At the r²SCAN+rVV10 level, a nitrogen substitutional on carbon (site 2 of 3) in trigonal SiGe<sub>5</sub>C<sub>6</sub> [No. 157] (1 in 18) shows a calculated maximum gap around the Fermi energy of 2.365 eV and a calculated E<sub>LUMO</sub> − E<sub>HOMO</sub> of 0.000 eV.
At the r2SCAN meta-GGA level, cubic ScNi<sub>2</sub> [No. 227] shows an average DOS within approximately ±0.4 eV of the Fermi level of 0.766 states/eV per atom.
According to AM05, a neutral germanium vacancy defect (next to 3 Ge and 1 Si) in monoclinic ordered Sn<sub>0.125</sub>Si<sub>0.375</sub>Ge<sub>0.5</sub> [No. 6] (32-atom cell, from the pure elements) (remark: doubtful: it includes the strain energy of another functional's geometry) has a formation enthalpy of 1.08 eV.
At the vdW-DF-cx level, cubic Al<sub>2</sub>Ti [No. 225] (remark: doubtful: it includes the strain energy of another functional's geometry) shows an E<sub>f</sub> of 0.30 eV atom⁻¹.
According to DFT (PBE), La2Y2ScAl3O12 [P-4] has a calculated bandgap of 3.49 eV.
According to DFT (PBEsol), trigonal MgZn<sub>2</sub>S<sub>2</sub>Se [No. 156] has a directionally averaged hole effective mass (harmonic mean) of 0.337 m_0, a modulus of rigidity (Hill average) of 24.35 GPa, an aggregate Young's modulus Y (VRH) of 65.07 GPa, an elastic stiffness constant C<sub>11</sub> of 107.4 GPa and an elastic stiffness constant C<sub>12</sub> of 48.39 GPa.
At the DFT (PBE) level, cubic Ti<sub>6</sub>Ir<sub>7</sub>Al<sub>16</sub> [No. 225] (remark: doubtful) shows an average DOS within approximately ±0.4 eV of the Fermi level of 0.469 states/eV per atom.
According to DFT (PBEsol), monoclinic GeSiN<sub>2</sub>O [No. 8] has an average volume per atom of 12.9 A^3/atom.
According to vdW-DF-C09, a vanadium substitutional on molybdenum (site 3 of 3) in trigonal WMo<sub>3</sub>S<sub>7</sub>Te [No. 156] (1 in 9) (remark: doubtful: it includes the strain energy of another functional's geometry) has a substitution energy E<sub>sub</sub> of -0.08 eV.
At the vdW-DF-cx level, Fe2Pt3Ni3 [P4mm] (remark: doubtful: it includes the strain energy of another functional's geometry) shows an E<sub>f</sub> of -0.11 eV atom⁻¹.
At the HSE06 hybrid DFT level, a (100) slab of orthorhombic Cd<sub>2</sub>ZnS<sub>2</sub>Se [No. 44] (4.1 Å film) shows an electron affinity (EA) of 3.28 eV.
At the SCAN level, tetragonal ordered Hf<sub>0.75</sub>Ti<sub>0.25</sub>O<sub>2</sub> [No. 121] shows a calculated maximum gap around the Fermi energy of 3.906 eV and a calculated E<sub>LUMO</sub> − E<sub>HOMO</sub> of 3.906 eV.
According to DFT (PBEsol), orthorhombic Na<sub>4</sub>AgAu<sub>3</sub>Te<sub>2</sub>Se<sub>2</sub> [No. 42] has an E<sub>f</sub> of -0.44 eV atom⁻¹.
According to DFT (PBEsol), a scandium substitutional on titanium in FeB-type titanium monoboride (1 in 16) has an average DOS within approximately ±0.4 eV of the Fermi level of 0.551 states/eV per atom.
According to MACE-MPA-0 (machine-learned potential), a neutral copper vacancy defect in trigonal YCuZnP<sub>2</sub> [No. 156] (30-atom cell, from the pure elements) has a formation enthalpy of 0.52 eV.
At the EAM (force field) level, tetragonal MoFePt<sub>2</sub> [No. 123] shows a modulus of rigidity (Hill average) of 48.59 GPa, an aggregate Young's modulus Y (VRH) of 134.9 GPa, an elastic stiffness constant C<sub>11</sub> of 317.0 GPa, an elastic stiffness constant C<sub>12</sub> of 127.6 GPa, an elastic stiffness constant C<sub>13</sub> of 182.2 GPa and an elastic stiffness constant C<sub>33</sub> of 209.2 GPa.
At the HSE06 hybrid DFT level, the (110) surface of MgZnO2 [P4/mmm] (12.7 Å film) shows an E<sub>vac</sub> − E<sub>VBM</sub> of 5.48 eV.
At the DFT (PBE) level, the (100) surface of costibite CoSbS [Pmn21] (7.2 Å film) shows an average DOS within approximately ±0.2 eV of the Fermi level of 0.744 states/eV per atom.
At the rVV10 level, a two-dimensional (2D) nanosheet of monoclinic Ge<sub>4</sub>NF<sub>4</sub>Cl [No. 8] (2 layers) (remark: doubtful) shows a directionally averaged hole effective mass (harmonic mean) of 2.312 m_0.
At the r²SCAN+rVV10 level, a manganese substitutional on vanadium in orthorhombic VWN<sub>2</sub> [No. 44] (1 in 8) (remark: doubtful: it includes the strain energy of another functional's geometry) shows a substitution energy E<sub>sub</sub> of 1.18 eV.
According to HSE06 hybrid DFT, a (110) slab of B1 lead sulfide (6.3 Å film) has a calculated bandgap of 0.00 eV. In experiments on bulk PbS (cubic, Fm-3m), the band gap is 0.41 eV (298 K).
At the DFT (PBE) level, the (010) surface of TiAlAs [Fdd2] (8.9 Å film) shows a workfunction of 3.80 eV.
According to DFT (PBEsol), a thin film exposing the (0001) face of Ti (titanium) (about 9 Å thick) has an average DOS within approximately ±0.2 eV of the Fermi level of 1.674 states/eV per atom.
At the GFN1-xTB (tight binding) level, 1T-platinum diselenide [No. 164] (under -2% of biaxial strain in the (0001) plane) shows an average DOS within approximately ±0.4 eV of the Fermi level of 0.436 states/eV per atom.